DFT results

perovskite SrTiO3 with 4 Ca for Sr in 8 formula units, one quasi-random cell, (001) film at +3% biaxial strain, space group Pm, pseudocubic axes a ≤ b by LDA (remark: the same calculation in r2SCAN+rVV10 missed its lab check; the perovskite cell's tilts and polarity may come from its cation order; for one orientation of the dopants; the cell is polar, so this may be a frozen ferroelectric's response; r2SCAN+rVV10 missed a lab check of how strain shifts anatase's soft mode; omits the quantum motion that keeps real SrTiO3 non-polar) => frequency of the a-polarised soft phonon 163 cm-1, soft-mode frequency ω$_s$ in the b direction 70 cm-1, wavenumber of the soft transverse optical phonon polarised along c 105 cm-1, a-axis soft-mode contribution normalized to the a-axis ionic dielectric constant 0.12, relative contribution of the soft mode to the lattice dielectric constant along b 0.39, relative contribution of the soft mode to the lattice dielectric constant along c 0.15
C on Si's site with added H near the interface of SiO2 on the polar faces of 4H-SiC, 0.8 Å into the 4H-SiC from interface 1, the Si face, (0001), of 4H-SiC against SiO2 by HISS (remark: one site in one model; the passivant doesn't stay bonded at the defect; the same calculation in HSE06 missed its lab check) => Fermi level above the 4H-SiC VBM at which charge states +1 and 0 have equal formation energy 1.77 eV, Fermi level above the 4H-SiC VBM at which charge states 0 and -1 have equal formation energy 2.28 eV
amorphous HfO2 with 6.7 OH per nm², surface Hf atom (bonded to 6 O, and to O of the adsorbate; 3.3 Å below the adsorbate-free surface's top heavy atom; one of 2 alike) beside intact adsorbed hexafluoroacetylacetone (enol), coverage 0.84 per nm² by HSE06 ΔSCF on r2SCAN+rVV10 geometries (remark: its lab check passed, but had no case like this; one small patch, and a learned potential made the glass; at best metastable, as a reacted form is lower; a bond of the surface opens; less sure for a transition metal in a compound) => ΔE$_B$(Hf 4f7/2) relative to the substrate line 0.53 eV
LuNiSn (Pnma), after r2SCAN structural relaxation, unit cell with b < a < c by r2SCAN + Boltzmann transport with a constant relaxation time (remark: this method missed its lab check on Hall coefficients for a constant mean free path) => ordinary Hall coefficient for B ∥ a and ω$_{cτ}$ ≪ 1 at 295 K (R$_H$ < 0 for electrons) 6.80 ×10⁻¹⁰ m³/C, ordinary Hall coefficient R$_0$ at 295 K in a weak field parallel to b (negative for electron-like carriers) -0.187 ×10⁻¹⁰ m³/C, ordinary Hall resistivity per unit field ρ$_H$/B at 295 K for weak B along c (negative for electron-like conduction) 3.15 ×10⁻¹⁰ m³/C, direction-averaged ordinary low-field Hall coefficient R$_H$ at 295 K (negative for electrons) 3.25 ×10⁻¹⁰ m³/C
amorphous oxide with a metal composition of In:Ga:Zn = 1:3:6, Zn atom (bonded to 3 O and 1 H; to 4 O without the defect; 1.94 Å from the defect) at an O vacancy holding one H (charge +1; as H on metal; the missing O was bonded to 2 Ga and 2 Zn; nearest metals Ga at 1.9 Å, Zn at 2.1 Å, Zn at 2.5 Å, Ga at 3.0 Å and Zn at 3.1 Å) by r2SCAN (remark: such values missed their lab check; a learned potential made the glass) => ⁶⁷Zn NQCC (C_Q) 35.5 MHz, η$_Q$ 0.62
the gas-phase dissociative ionization e⁻ + RuF(NH2) → Ru(NH2) + F⁺ + 2 e⁻ by CCSD(T)//ωB97X-D3(BJ) (remark: not checked against measurements) => reaction threshold energy from thermochemistry at 0 K 22.45 eV
dangling bond on an N atom bonded to two Si, near the Si$_3$N$_4$–Si(001) interface, 3.3 Å into the amorphous Si3N4 from interface 1, total charge 0, reaction: N-H + H′2 → N-H′ + HH′ by r2SCAN + harmonic transition-state theory (remark: one path at one site in one model; only H's modes are counted; no tunnelling; not checked against measurements) => hydrogen-to-deuterium isotope effect on the forward reaction rate at 125 °C 4.0, hydrogen-to-deuterium isotope effect on the forward reaction rate at 400 °C 2.7, deuterium kinetic isotope effect (k$_H$/k$_D$) for the backward reaction at 125 °C 3.5, deuterium kinetic isotope effect (k$_H$/k$_D$) for the backward reaction at 400 °C 2.6
interstitial F in amorphous Ga-Zn oxide (Ga:Zn = 1:2), at a site where it rests at charge -1 as a fluoride ion, with F bonded to Ga at 1.95 Å, Zn at 2.32 Å, Zn at 2.35 Å, Fermi level at the conduction band minimum, against ½F2 by HSE06 (remark: a learned potential made the glass; not checked against measurements; one site in one model) => energy of formation for charge state -1 -3.03 eV
reaction RuI$_2$* → RuI* + I* on Ru/Si-terminated CsCl-type RuSi(110) by harmonic transition-state theory on RPBE//rev-vdW-DF2 => log₁₀ of the forward rate constant k$_f$ (s⁻¹) at 200 °C 6.1, log₁₀ of the forward rate constant k$_f$ (s⁻¹) at 300 °C 7.2, log₁₀ of the forward rate constant k$_f$ (s⁻¹) at 400 °C 8.1, base-10 logarithm of the per-site reverse rate constant in s⁻¹ at 300 °C and unit coverages 10.9
free-standing (10-11) film of 6 cation layers cut from hexagonal (P-3m1) La2O3, indices in the a, b, c = 3.9, 3.9, 6.1 Å setting, adsorbate-free by PBEsol on r2SCAN+rVV10 geometries (remark: not checked against measurements) => γ$_{surf}$ (mean of both faces) 1.19 J m⁻², energy relative to the bulk hexagonal (P-3m1) phase 339.8 meV per cation, size of the vacuum-level shift from one face to the other 0.01 eV
amorphous Al2O3 on amorphous InGaZn4O7, added Si atom (bonded to 4 O at 1.58 to 1.67 Å; 3.4 Å into the amorphous InGaZn4O7 from the interface) at Si on Zn's site with added H (charge +1; 2.6 Å into the amorphous InGaZn4O7 from the interface) in a stack by HSE06 ΔSCF (remark: atoms' shifts narrowly missed their lab check; one small model of the interface; includes a wider rearrangement of the stack) => E$_{CL}$(Si 2p) − E$_{VBM}$(a-InGaZn$_4$O$_7$) on a binding-energy scale calibrated to one measured line 100.65 eV
Al$_3$Cu$_2$ (P$\bar{3}$m1) by LAK (remark: not checked against measurements) => product of bulk resistivity and electron mean free path for current along a, with constant mean free path 13.4 ×10⁻¹⁶ Ω m², ρλ along the c axis at constant λ 15.3 ×10⁻¹⁶ Ω m², ρλ averaged over directions at constant λ 14.0 ×10⁻¹⁶ Ω m²
vapor-phase elimination of atomic F from CHF2OCH3 to give CH3OCHF, parent molecule: difluoromethyl methyl ether by ωB97M-V//ωB97X-D3(BJ) (remark: not checked against measurements) => 0 K bond dissociation energy 5.33 eV
hexagonal SiC (4H, P6₃mc) containing 7.6×10²⁰ Al atoms/cm³ in place of 1.56% of the Si atoms, ordered array of neutral impurities on hexagonal (h) sites, 4 nearest-neighbor C, pure host's r2SCAN lattice, local symmetry 3m, spin-orbit coupling neglected by LAK on r2SCAN geometries (remark: the same calculation in HSE06 missed its lab check; another form is close in energy, and other methods may prefer it) => hole optical mass 1.17 m_e, ħω_p 0.945 eV
anatase cell of 8 TiO$_2$ units with 4 of its titanium atoms replaced by tin, one special quasirandom structure, stress-free, space group P2221 by r2SCAN+rVV10 (remark: not checked against measurements) => mean bond distance around Sn 2.042 Å, effective co-ordination number of tin 5.9, mean bond distance around Ti 1.963 Å, effective co-ordination number of titanium 6
silanol-terminated alpha-cristobalite SiO$_2$ (101) surface, 4.9 OH nm⁻², all single silanols, etch step (*O)3Si(OH) + HF(g) → (*O)3SiF + H2O(g) (HF replacing OH), 1.63 nm² slab cell by transition-state theory on r2SCAN+rVV10 (remark: this method missed its lab check on barriers) => log10 of the rate per vacant site in s⁻¹ for barrier crossing from the gas phase, 1 Torr and 250 °C -2.6, log10 of the rate per vacant site in s⁻¹ for barrier crossing from the gas phase, 1 Torr and 600 °C -0.6, log10 of the kinetic constant in s⁻¹ for the adsorbed molecule passing over the barrier at 25 °C -6.8, log10 of the kinetic constant in s⁻¹ for the adsorbed molecule passing over the barrier at 250 °C 1.5, log10 of the kinetic constant in s⁻¹ for the adsorbed molecule passing over the barrier at 600 °C 5.9
aqueous [Ce(C2H6O7P2)(H2O)7]²⁺, tricapped trigonal prismatic, singlet, ligand bound by 2 phosphoryl O, protonated at alcohol O and phosphoryl O ×2; ligand, in any protonation state: 1-hydroxyethane-1,1-diphosphonate by B3LYP-D4/C-PCM with no outer waters => highest harmonic frequency 3831 cm-1
capture of a free electron by vapor-phase RuH(CO)$_4$ with dissociation to RuH(CO)$_3$⁻ + CO by PBE0-D3(BJ)//ωB97X-D3(BJ) (remark: not checked against measurements) => reaction threshold energy from thermochemistry at 0 K -0.67 eV
wurtzite OZn (P6$_3$mc), N$_{O}$-Al$_{Zn}$, charge state 0, Cs symmetry by HSE06 at r2SCAN's lattice => bond length r(Al–N) in the defect centre 1.805 Å
solid Fe(C6H5O)(C5H5) (C6H5O has SMILES [O-]C=C1C=CC=C1), molecular crystal, space group P212121, 4 formula units per primitive cell by r2SCAN+rVV10//rev-vdW-DF2 (remark: the same calculation in rev-vdW-DF2 missed its lab check on differences between like compounds) => electronic sublimation energy (no vibrational corrections) 105.2 kJ/mol, latent heat of sublimation at 298 K 99.0 kJ/mol
S replacing Ni at the Σ7 (321) symmetric tilt boundary about [$\bar{1}$11] in CsCl-type NiAl, segregation site: most compressed Ni, boundary area per solute atom = 0.92 nm² by r2SCAN (remark: not checked against measurements; the solute relaxes over 1 Å off that site) => E$_{seg}$ vs. substitutional solute in bulk NiAl (E$_{seg}$ < 0: segregation favored) -1.27 eV
a-In-Ga-O (cation ratio In:Ga = 3:1), In atom (bonded to 4 O at 1.98 to 2.12 Å), defect-free, melt-quenched sample 2 by LAK on r2SCAN geometries (remark: such values missed their lab check, which had only other elements; a learned potential made the glass) => ¹¹⁵In quadrupole coupling C_Q (eQV_zz/h) -328 MHz
amorphous In-Ga-Zn oxide (In:Ga:Zn = 2:1:2), In atom (bonded to 5 O; 2.74 Å from the defect) at interstitial H (charge -1; as a hydroxyl; nearest metals Zn at 2.6 Å, In at 2.7 Å, In at 2.7 Å, Zn at 2.9 Å and In at 2.9 Å) by r2SCAN (remark: not checked against measurements; a learned potential made the glass; it may ionize in a larger cell; metals trap two of the electrons, and in HSE06 such forms are almost never as stable as charge +1; without the cell's charged background, about 0.2 eV higher per unit of positive charge; with the core hole its sign may differ) => In 1s binding energy shift in the initial-state approximation, relative to the In mean in the pristine film 0.15 eV, ΔE$_B$(In 1s, initial state) with respect to the same site in the defect-free cell 0.09 eV
gas-phase reaction Mo(PhEt)2 → Mo(cyclo[C(CH2)CHCHCHCHCH])(PhEt) + CH3, PhEt: ethylbenzene by ωB97M-V//PBE0-D3(BJ) (remark: not checked against measurements) => reaction enthalpy Δ$_r$H at T = 298 K 312.5 kJ/mol
electron-induced heterolytic cleavage RhOI$_2$ → RhOI⁺ + I⁻ in the gas phase by PBE0-D3(BJ)//ωB97X-D3(BJ) (remark: not checked against measurements; a ground state's spin is unsure) => reaction threshold energy from thermochemistry at 0 K 8.12 eV
reaction Al(C$_2$H$_5$)$_3$F* + RhF$_5$* → Al(C$_2$H$_5$)$_2$F* + Rh(C$_2$H$_5$)F$_5$* on the Al/Rh-terminated RhAl(110) surface by optB88-vdW//rev-vdW-DF2 (remark: the same calculation in rev-vdW-DF2 missed its lab check; a bond is so stretched that an adsorbate may be little more than its pieces; the barrier may be far too high, as the path may not begin at the reactant's lowest pose; the path may not begin at the reactant's pose; only an estimate, as no saddle converged; a reactant or product has no intact minimum) => activation energy relative to the separately adsorbed reactants 1.81 eV
Cu (Fm$\bar{3}$m), interstitial H paired with Ta substituting for Cu, supercell of 108 sites, pair distance 1.98 Å, 4 shared host neighbours, H with 5 neighbouring Cu by r2SCAN (remark: not checked against measurements) => binding energy of the complex (positive if association is favoured) 0.053 eV
rutile-structured TiO$_2$ with 2 erbium substituted for titanium and 1 missing oxygen atom per 12 formula units, lowest-energy configuration found, zero stress, space group Pm, axes of the ideal rutile cell with a ≤ b by r2SCAN+rVV10 (remark: not checked against measurements; the rutile cell can't hold a distortion that may lower it; its symmetry isn't settled) => unit cell parameter a 4.676 Å, unit cell parameter b 4.676 Å, unit cell parameter c 3.072 Å, unit-cell volume per formula unit (V/Z) 33.51 Å^3, maximum deviation of the cell angles from 90° 3.9 deg
interstitial fluorine in amorphous indium gallium zinc oxide (In:Ga:Zn = 2:2:1), fluorine incorporated as fluoride, bridging two indium atoms at 2.13 and 2.14 Å, defect charge -1 by r2SCAN (remark: a learned potential made the glass) => highest harmonic frequency from a partial Hessian of the defect atoms only 438 cm-1, AIM charge q(F) of that atom -0.80 e
the aqueous cleavage of the Si-Si bond of Si(OH)3-SiH3 (a cluster model of silicon) by OH⁻, 3 further explicit waters, etchant at 1 mol/L, associative path by LC-ωPBE-D3(BJ)/SMD//B3LYP-D4 (remark: this method missed its lab check) => ΔG of the product complex vs. separated reactants (25 °C) -107.8 kJ/mol
the gas-phase reaction La(OiPr)3 + H2O → La(OH)(OiPr)2 + iPrOH by ωB97M(2)//PBE0-D3(BJ) (remark: not checked against measurements) => reaction enthalpy ΔH$_r$ at T = 298 K 9.2 kJ/mol
orthorhombic HfO$_2$ (Pbcn, nonpolar) with cation substitution levels of 3.12% La and 3.12% Gd and a compensating O-site vacancy fraction of 1.56%, fully relaxed, single Hf$_{30}$LaGdO$_{63}$ SQS by r2SCAN+rVV10 (remark: not checked against measurements) => ΔE vs. Pca2_1 77.6 meV per formula unit